calcium peroxide (I4/mmm, #139), (001) surface, O-terminated, with Ca beneath, from the bulk band edges; r2SCAN; ionization energy: 5.65 eV
ZnTaO3F (P-1, #2), vacant F site (VF), at the defect's most favorable μ limit; r²SCAN with HSE06 band edges (remark: further charges may be stable); charge-state +1 formation energy (E_F at the VB maximum): -3.10 eV; charge-state 0 formation energy (E_F at the VB maximum): 1.91 eV; charge-state -1 formation energy (E_F at the VB maximum): 6.09 eV
scheelite-type yttrium orthovanadate, F substitutional on O (F_O); r²SCAN with HSE06 band edges; number of unpaired electrons per defect of charge +1: 0.00; number of unpaired electrons per defect of charge 0: 1
alpha-quartz SiO2 (P3221), Hf on Si's site; r²SCAN with HSE06 band edges; transition level (0/2−) above E_v: 7.22 eV; transition level (0/2−) below E_c: 0.55 eV
ordered In0.75Ga0.25P (P-43m, #215), vacant P site (VP); r²SCAN with HSE06 band edges (remark: further charges may be stable); emission bandwidth at room temperature for hole capture by a center of charge -1: 0.39 eV
W2MoSe6 (P-6m2, #187), F substitutional on Se (FSe), 2g site at (0, 0, 0.08), under growth conditions most favorable to the defect; r²SCAN+rVV10 with HSE06 band edges (remark: further charges may be stable); charge-state 0 formation energy (E_F at the VB maximum): 1.67 eV; charge-state -1 formation energy (E_F at the VB maximum): 3.06 eV
Cd2Ge2As3P (C2), (100) surface, ending in half a plane of As over CdGe, from the bulk band edges; r²SCAN+rVV10; ionization energy: 5.13 eV
Gd2.667Y0.333GaO6 (Cmc2_1, #36), disordered solid solution; r2SCAN; formation energy from the elements: -3.36 eV/atom
Nd2Ti2O5S2 (I4/mmm, #139), N substitutional on S (NS); r²SCAN with HSE06 band edges (remark: further charges may be stable); number of unpaired electrons per defect of charge 0: 1; number of unpaired electrons per defect of charge -1: 0.00
baddeleyite (zirconium dioxide), Mg–Nb complex (MgZr–NbZr); HSE06 (remark: the host may rearrange around Mg_Zr–Nb_Zr(+1)); transition level (+/−) above E_v: 1.15 eV; transition level (+/−) below E_c: 4.06 eV
Ag2IrCl6 (R-3, #148); r²SCAN+rVV10; volume magnetization μ_0M: 0.056 T; spin polarisation at the Fermi level: -72 %
Cu3SbSe3 (Pnma, #62), Cu self-interstitial (Cu_i), at the defect's most favorable μ limit; r²SCAN with HSE06 band edges; formation energy (E_F = E_g/2): 0.70 eV
LaCu0.5Ga0.5O3 (R-3c, #167), disordered solid solution; HSE06 (remark: The cell didn't keep the structure that is given, since the atoms of one kind of site moved 0.19 Å together, so its values are those of a distorted form); computed E_g: 1.99 eV
rutile titania, migration of the Sc_Ti–Va_Ti pair, -5 charge state; HSE06 (remark: The guest and the vacancy have formal charges of one sign, so they may repel, and be kept together only by the definition); 3D migration energy barrier E_m: 1.95 eV; highest transition state energy for dopant hopping: 1.95 eV
SmMnSi2 (Cmcm, #63); r2SCAN; formation energy from the elements: -0.66 eV/atom
skutterudite Co2Ge3S3, interstitial H atom (H_i); r²SCAN with HSE06 band edges; transition level (+/−) above E_v: 0.24 eV; transition level (+/−) below E_c: 0.95 eV